First-principles data

Ni2In-type MnFeGe (P63/mmc); DFT (r2SCAN); Mn 3d partial density of states at the Fermi level per eV per Mn atom 0.48; Fe 3d partial density of states at the Fermi level per eV per Fe atom 0.63; Ge 4s partial density of states at the Fermi level per eV per Ge atom 0.043; Ge 4p partial density of states at the Fermi level per eV per Ge atom 0.19
Y2ZnBi4 (P-4m2); r²SCAN+rVV10; Y 4d partial density of states at the Fermi level per eV per Y atom 0.22; Zn 3d partial density of states at the Fermi level per eV per Zn atom 0.006; Bi 6s partial density of states at the Fermi level per eV per Bi atom 0.022; Bi 6p partial density of states at the Fermi level per eV per Bi atom 0.29
Sc2Cu4Zn3 (C2/m); DFT (r2SCAN); Sc 3d partial density of states at the Fermi level per eV per Sc atom 1.07; Cu 3d partial density of states at the Fermi level per eV per Cu atom 0.11; Zn 3d partial density of states at the Fermi level per eV per Zn atom 0.010
MnRuRh4 (P4/mmm); DFT (r2SCAN); Mn 3d partial density of states at the Fermi level per eV per Mn atom 0.54; Ru 4d partial density of states at the Fermi level per eV per Ru atom 0.99; Rh 4d partial density of states at the Fermi level per eV per Rh atom 1.06